According to PBEsol, CsScO2 (R-3m) has a static permittivity of 26.0. At the LDA level, RbCd2BO3Br2 (R32) shows a lowest optical phonon at the zone centre (negative if imaginary) of 21.42 cm⁻¹.